Simulation summary

crystal  symmetry  theory  calculated direct gap E_g,dir [eV]
Tl6WO12  R-3  r2SCAN0  2.378